Ba-doped monoclinic Hf₀.₅Zr₀.₅O₂ (P21/c) with Ba on 3.12% of cation sites and charge-compensating vacancies on 1.56% of O sites, +1% biaxial strain relative to the polar phase's (111) plane, lowest-energy orientation for this phase, one Zr₁₆Hf₁₅BaO₆₃ SQS cell / r2SCAN+rVV10 / mean net Bader charge of Ba 1.52 e / mean net Bader charge of Hf 2.71 e / mean net Bader charge of Zr 2.67 e / mean net Bader charge of O -1.35 e
polar orthorhombic (Pca21) ZrO₂ with Ba on 3.12% of the cation sites and compensating vacancies on 1.56% of the O sites, +1% biaxial strain relative to the polar phase's (001) plane, lowest-energy orientation for this phase, one Zr₃₁BaO₆₃ SQS cell / r2SCAN+rVV10 / mean net Bader charge of Ba 1.53 e / mean net Bader charge of Zr 2.68 e / mean net Bader charge of O -1.34 e
Ba-doped tetragonal (P42/nmc) HfO₂ with Ba on 3.12% of cation sites and compensating vacancies on 1.56% of O sites, +2% biaxial strain relative to the polar phase's (001) plane, lowest-energy orientation for this phase, one Hf₃₁BaO₆₃ SQS cell / r2SCAN+rVV10 (remark: the tetragonal cell is distorted, and is tetragonal only on average) / mean net Bader charge of Ba 1.55 e / mean net Bader charge of Hf 2.73 e / mean net Bader charge of O -1.37 e
Ba-doped monoclinic ZrO₂ (P21/c) with Ba on 6.25% of cation sites and charge-compensating vacancies on 3.12% of O sites, -2% biaxial strain relative to the polar phase's (111) plane, lowest-energy orientation for this phase, one Zr₃₀Ba₂O₆₂ SQS cell / r2SCAN+rVV10 / mean net Bader charge of Ba 1.53 e / mean net Bader charge of Zr 2.67 e / mean net Bader charge of O -1.34 e